Calculated properties

DFT-r2SCAN gives Ge2 Pt1 (space group Pnnm) a coherence length ξ of the defect-free superconductor calculated with the r2SCAN functional of 1127 nm, a λ_L (clean limit, r2SCAN) of 55 nm, a r2SCAN product λ⟨ω²⟩ of EPC constant and mean square phonon frequency of 127 meV², an α²F-weighted log-average phonon energy from r2SCAN of 12.7 meV and a pair-breaking current density in the absence of defects of 3 MA/cm². derived from AMSET without the carriers' screening of phonons (r2SCAN's bands fitted to HSE06's, with spin-orbit coupling), and from the phonons' Boltzmann equation (r2SCAN+rVV10) predicts that Mg4GeSi (space group R-3m) has a p-type zT_max at room temperature using the computed κ_lat of 0.109. linear response in r2SCAN predicts that NaCl-type DySe has an electron-phonon coupling strength of 0.94. Boltzmann equation in the hybrid HSE06 predicts that Al2 Be1 N4 Si1 (space group I-42m) has a coherence fraction κ_C/κ_L at room temperature (HSE06, BTE) of 0.24 %, a lattice thermal conductivity anisotropy ratio κ_max/κ_min at room temperature (BTE, HSE06) of 1.18, a HSE06 Boltzmann-transport lattice thermal conductivity κ_l along the poorest-conducting direction at room temperature of 107.64 W/mK, a mean relative phonon linewidth at room temperature (BTE, HSE06) of 0.24 %, a direction-averaged lattice thermal conductivity κ_lat at room temperature from the HSE06 phonon BTE of 113.97 W/mK and an isotropically averaged κ_ph for 20 nm grains at room temperature at the HSE06 level of 20.5 W/mK.